First-principles data

HSE06 on r²SCAN geometries predicts that an O atom (bonded to 2 In and 2 Zn; 3.96 Å from the defect) at an O vacancy (charge +2; the missing O was bonded to 3 In and 1 Zn; nearest metals In at 2.3 Å, Zn at 2.4 Å, In at 2.7 Å, In at 2.8 Å and In at 3.0 Å) in In-Zn-O in the amorphous phase (In:Zn at. ratio 2:1) (remark: such values missed their lab check; a learned potential made the glass; includes a lasting rearrangement of the glass) has a C_Q (e²qQ/h) of ¹⁷O of -4.21 MHz. DFT-PBEsol predicts that Al1 N1 (No. 216) (in shear on (111) along [1-10], other stresses relaxed) has a shear stress based on instantaneous area at a shear strain γ of 1.4% of 1.15 GPa, a shear stress based on instantaneous area at a shear strain γ of 3.5% of 2.82 GPa, a shear stress based on instantaneous area at a shear strain γ of 7% of 5.36 GPa, a shear stress based on instantaneous area at a shear strain γ of 10.5% of 7.44 GPa, a shear stress based on instantaneous area at a shear strain γ of 14% of 9.00 GPa and a shear stress based on instantaneous area at a shear strain γ of 17.5% of 10.1 GPa. binary-encounter-Bethe (BEB) theory on G0W0 levels//ωB97X-D3(BJ) predicts that gaseous C2F2 (name: difluoroacetylene) (remark: not checked against measurements) has an E(σ$_{max}$) for electron-impact ionization of 100 eV. DFT-HSE06 predicts that the (Mg$_{\mathrm{B}}$–H$_{\mathrm{i}}$) defect complex in hexagonal BN (at the measured lattice, charge -1, spin 1/2, about Cs symmetry, nucleus: N with 3 B at 1.45 to 1.51 Å and 1 Mg at 2.25 Å, 1.51 Å from the atom with the most spin) (remark: this charge is never the stable one) has a ¹⁴N principal hyperfine coupling constant (smallest in magnitude) of 17.3 MHz, a nitrogen-14 hyperfine interaction tensor eigenvalue with the middle absolute value of 17.5 MHz, a principal ¹⁴N hyperfine coupling constant of largest magnitude of 23.5 MHz and a core-polarization contribution to the ¹⁴N isotropic hyperfine coupling constant of -1.09 MHz. HSE06+D3(BJ) predicts that a V_S–H complex near the a-HfO$_2$/1L-MoS$_2$ interface (1.5 Å into the monolayer MoS2 from interface 1) (remark: one site in one model; the passivant doesn't stay bonded at the defect; its depth differs with its charge; not checked against measurements) has a reaction energy for passivation exchanging atoms with gas-phase H$_2$, Fermi level at mid-gap of monolayer MoS$_2$, exothermic negative of -1.62 eV. RPBE//rev-vdW-DF2 predicts that cyclo[C(CH2CH3)(O)CHCCCH]_ad → CH3CH2C(O)CHCCCH_ad on the (100) surface of Ir has an E$_{TS}$ − E$_{IS}$, with the adsorbed reactant as initial state of 0.84 eV. DFT-r2SCAN gives the (Si$_{\mathrm{C}}$–F$_{\mathrm{i}}$) defect complex in 4H-SiC (in its lowest form at each charge) (remark: not checked against measurements) a (+3/+1) thermodynamic transition level above the valence band edge of 0.27 eV, a pressure dependence of the (+3/+1) level above E$_V$, d(E$_T$ − E$_V$)/dP of 15 meV/GPa and a d(E$_C$ − E$_T$)/dp, +3/+1 level of -13 meV/GPa. transition-state theory with Eckart tunneling on ωB97M-V//ωB97X-D3(BJ) gives the homogeneous gas reaction in which Ti(CH$_3$)Cl$_3$ and SiH$_2$I$_2$ swap ligands to yield Ti(CH$_3$)Cl$_2$I and SiH$_2$ClI (remark: not checked against measurements) a decadic logarithm of the reaction rate constant in cm³ per molecule per second at 100 °C in the high-pressure limit of -29.2, a decadic logarithm of the reaction rate constant in cm³ per molecule per second at 200 °C in the high-pressure limit of -26.3, a decadic logarithm of the reaction rate constant in cm³ per molecule per second at 300 °C in the high-pressure limit of -24.4 and a decadic logarithm of the reaction rate constant in cm³ per molecule per second at 400 °C in the high-pressure limit of -23.0. r²SCAN+rVV10//rev-vdW-DF2 predicts that the Ti(CH$_3$)Cl$_3$* → Ti(CH$_2$)Cl$_3$* + H* step on Si-terminated C54-TiSi$_2$(111) at an H precoverage of 17.6 nm⁻² (1.36 nm² cell) (remark: the same calculation in rev-vdW-DF2 missed its lab check on clean surfaces' barriers; the layer has a lower arrangement that the search missed; the surface itself rearranges; the layer rearranges into a higher form than its reference, and a lower one may exist; the search may have missed a lower arrangement of the layer; may include a further rebuilding of the surface) has an E$_{TS}$ − E(gas-phase reactant) of 0.73 eV. ωB97X-D3(BJ) predicts that gaseous NbF5(PMe3)⁻ (doublet, anion of: pentafluoro(trimethylphosphine)niobium) has a zero-point energy of 3.384 eV. PBE0-D3(BJ)//ωB97X-D3(BJ) gives the gas-phase PtF$_6$···SiH$_2$Cl$_2$ adduct formed prior to ligand exchange to PtClF$_5$ and SiH$_2$ClF (triplet) (remark: not checked against measurements; strong spin-orbit coupling is left out) a relative enthalpy ΔH at 298 K (isolated reactants taken as zero) of -82.5 kJ mol⁻¹. r²SCAN on HSE06 geometries gives the (Te$_{\mathrm{Si}}$–Zn$_{\mathrm{Si}}$) defect complex in Si (charge +1, spin 1/2, about Cs symmetry, nucleus: Zn with 3 Si at 2.32 to 2.39 Å and 1 Te at 2.69 Å, part of the defect, 2.39 Å from the atom with the most spin) (remark: probably depends on the cell's size; the sign means little, as η is near 1) a ⁶⁷Zn quadrupolar coupling constant C$_Q$ of -34.4 MHz.